At the DFT (r2SCAN) level, C on Se's site in MgZn7Se8 (F-43m) (an ordered alloy, on the 16e site with 3 Zn + 1 Mg neighbours at a mean 2.47 Å) shows a distance between C and its nearest neighbor Se in the +2 charge state of 1.87 Å, an off-center displacement of C (charge state +2) of 1.31 Å, a distance between C and its nearest neighbor Se in the +1 charge state of 1.97 Å, an off-center displacement of C (charge state +1) of 1.26 Å, a distance between C and its nearest neighbor Zn in the -1 charge state of 1.98 Å and an off-center displacement of C (charge state -1) of 0.13 Å. At the DD-RSH-CAM level, C on Se's site in MgZn3Se4 (P-43m) (an ordered alloy) shows a distance between C and its nearest neighbor Se in the +4 charge state of 1.82 Å, an off-center displacement of C (charge state +4) of 2.69 Å, a distance between C and its nearest neighbor Se in the +3 charge state of 1.93 Å, an off-center displacement of C (charge state +3) of 2.56 Å, a distance between C and its nearest neighbor Se in the +2 charge state of 1.86 Å and an off-center displacement of C (charge state +2) of 1.35 Å.